First-principles data

crystal & space group & functional & result \\
\hline
LaSc$_{3}$Zn$_{4}$ & No. 123 & r2SCAN & La magnetic moment 0.08 Bohr magnetons \\
CmTa$_{2}$O$_{7}$ & No. 12 & r2SCAN & site-projected magnetic moment of curium 6.04 Bohr magnetons \\
Y$_{3}$CoGe$_{2}$ & No. 62 & r2SCAN & Co magnetic moment 1.21 Bohr magnetons \\
Cs$_{3}$Y$_{3}$PuO$_{8}$ & No. 166 & r²SCAN+U & Pu magnetic moment 3.57 Bohr magnetons \\
CaCoH$_{4}$ & No. 63 & r2SCAN & Co magnetic moment 0.83 Bohr magnetons \\
EuYb2SbBr3 & P4/mmm & r²SCAN+rVV10 & Eu magnetic moment 6.86 Bohr magnetons \\
KPuP2S7 & P21/c & r2SCAN & Pu magnetic moment 4.80 Bohr magnetons \\
Fe$_{6}$BP & No. 5 & r2SCAN & B magnetic moment -0.22 Bohr magnetons; P magnetic moment -0.08 Bohr magnetons \\
MnRh$_{2}$TeO$_{8}$ & No. 10 & r²SCAN+U & Mn magnetic moment 3.34 Bohr magnetons; Rh magnetic moment -0.18 Bohr magnetons \\
LaMnFeO5 & Pbam & r²SCAN+U & Mn magnetic moment -2.55 Bohr magnetons; Fe magnetic moment 3.88 Bohr magnetons \\
LiMgVF6 & P42nm & r²SCAN+U & V magnetic moment 1.54 Bohr magnetons \\
K$_{4}$Eu$_{2}$UGe$_{4}$O$_{16}$ & No. 2 & r2SCAN & Eu magnetic moment 5.92 Bohr magnetons \\